Computed values

Within HSE06, the KGaSe₂(001) surface (space group No. 15) (10.7 Å film) is found to have a theoretical smallest direct gap of 3.472 eV.
Within r²SCAN, the Zr₂N(001) surface (space group No. 141) (4.8 Å film) is found to have a work function of 2.90 eV.
Within r²SCAN, a neutral F-site vacancy in InCoF₆ (space group No. 148) (32-atom cell) is found to have a spin polarisation near the Fermi level of -100 %, a net spin moment of the cell of 15 μB and a largest spin moment on one atom of 3.186 μB.
Ge substituting for Sb (site 1 of 2) in In4P3Sb (space group P1) (1 in 4) was studied in PET-OMat-S+D3(BJ) (machine-learned potential), where its substitution energy equals 0.43 eV.
Within TM, Na2SrO2 (space group P-3m1) (remark: doubtful: it includes the strain energy of another functional's geometry) is found to have a formation energy of -1.88 eV/atom.
A neutral Ge-site vacancy (site 2 of 2) in 4H-germanium carbide (space group No. 186) (32-atom cell, Ge-rich) was studied in MACE-MPA-0 (machine-learned potential), where its formation energy equals 4.78 eV.
Ni3PtCu12 (space group Im-3m) was studied in r²SCAN, where its density of states within about 0.4 eV of the Fermi level equals 0.626 states/eV per atom and its energy of mixing from PtCu3 and NiCu3 in the Pm-3m structure equals 6.828 meV/atom.
Within PBEsol, the (001) surface of Mg2YPd (space group Cmcm) (4.1 Å film) is found to have a surface energy of 1.08 J/m2.
A neutral Zr-site vacancy (site 2 of 3) in ordered Hf₀.₂₅Zr₀.₇₅Sb₀.₅As₀.₅ (space group No. 156) (32-atom cell, from the pure elements) was studied in PET-MAD-S 1.6 (machine-learned potential), where its formation energy equals 2.40 eV.
The (100) surface of ZrNbSb (space group Pnma) (3.7 Å film) was studied in r2SCAN+SOC (remark: doubtful: it includes the strain energy of another functional's geometry), where its surface energy equals 1.95 J/m2.
Within HSE06, the (11-20) surface of Co2PdNi (space group P-6m2) (5.1 Å film) is found to have a work function of 4.26 eV.
the VPt₂Pd₆(100) surface (space group No. 69) (7.7 Å film) was studied in HSE06, where its work function equals 4.89 eV.
Within r²SCAN, a neutral N-site vacancy (site 1 of 5) in Hf₄Ti₂CN₅ (space group No. 156) (48-atom cell) is found to have a mean outward shift of the defect site's first shell of neighbours of 0.110 Å and a largest shift of a host atom of 0.112 Å.
Within r²SCAN, GaAl3P3Bi (space group R3m) is found to have an elastic constant C44 of 39.20 GPa, a Poisson's ratio (Hill average) of 0.254, a longitudinal speed of sound in a polycrystal of 5.688 km/s, a transverse speed of sound in a polycrystal of 3.266 km/s and an elastic Debye temperature of 380.0 K.
C substituting for N (site 3 of 3) in Ga₄Al₂N₅P (space group No. 146) (1 in 10) was studied in N12-SX, where its theoretical gap between filled and empty levels equals 0.000 eV.
A (110) film of AgBSe₂ (about 8 Å thick (on the ordered crystal's own axes), with S for the outermost Se) was studied in sX-LDA, where its theoretical band gap equals 2.50 eV.
Sc₂Te₃ (scandium(III) telluride) (space group No. 71) was studied in HSE06, where its theoretical band gap equals 0.67 eV.
A neutral N vacancy in Ga3AlN4 (space group I-42m) (32-atom cell) was studied in HSE06, where its theoretical widest gap near the Fermi level equals 2.105 eV, its theoretical gap between filled and empty levels equals 0.000 eV, its net spin moment of the cell equals 1 μB and its largest spin moment on one atom equals 0.115 μB. When Al0.25Ga0.75N (alloy, amorphous) is measured, the optical gap is 4.1 eV (film, from transmission cutoff near 300 nm, UV-visible transmission).
Within PET-OMat-S (machine-learned potential), Pd6Au5In (space group Immm) is found to have a formation energy of -0.23 eV/atom.
Within revTPSS, the (110) facet of Li₂SiO₃ (lithium metasilicate) (space group No. 36) (4.7 Å film) (remark: doubtful: it includes the strain energy of another functional's geometry) is found to have a surface energy of 0.95 J/m2.
Bi substituting for Pb (site 2 of 3) in Pb6STe5 (space group P-3m1) (1 in 24) was studied in r²SCAN, where its lattice constant a equals 4.556 Å, its lattice constant c equals 22.28 Å, its mean distance from the doped site to its 6 nearest neighbours equals 3.180 Å and its change in volume per atom equals 0.003 %.
the rutile vanadium dioxide(110) surface (space group No. 136) (6.4 Å film) was studied in PBEsol+DMFT, where its largest lasting moment of a d shell in the paramagnet equals 0.749 μB, its largest instantaneous moment of a d shell equals 1.632 μB and its mass enhancement of the quasiparticles equals 2.431.
Within HSE06, BaSrSi (space group No. 216) is found to have a theoretical smallest direct gap of 0.584 eV.
Within LDA, the Rb₂AgCl₇(100) surface (space group No. 12) (10.0 Å film) is found to have an electron affinity of 5.42 eV.
the FeBi₂(101) surface (space group No. 140) (8.7 Å film) was studied in PBEsol, where its surface energy equals 0.46 J/m2.
The (110) surface of Sr5CaZn4 (space group P4/mmm) (10.9 Å film) was studied in r2SCAN+D3(BJ)-ATM, where its surface energy equals 0.64 J/m2.
La₂CuPd₅Ni₄ (space group No. 65) was studied in MACE-MPA-0 (machine-learned potential), where its elastic Debye temperature equals 301.7 K.
Within PBEsol, Cl substituting for S (site 1 of 3) in wurtzite-stannite CZGS (1 in 16) is found to have a substitution energy of 0.66 eV.
Co₃Ga₂Al (space group No. 123) was studied in PBEsol, where its bulk modulus equals 199 GPa.
Within r²SCAN, the TlCuBiCl₆(100) surface (space group No. 5) (13.8 Å film) is found to have an ionization energy of 6.98 eV.
Within r2SCAN-L, NbV₃Mo₂Si₄ (space group No. 38) (remark: doubtful: it includes the strain energy of another functional's geometry) is found to have an energy of mixing from Nb2MoSi2 and V2MoSi2 in the P4/mbm structure of 16.94 meV/atom.
Within PBEsol, a neutral W-site vacancy in Ta₅W (space group No. 65) (24-atom cell, Ta-rich) is found to have a formation energy of 3.24 eV.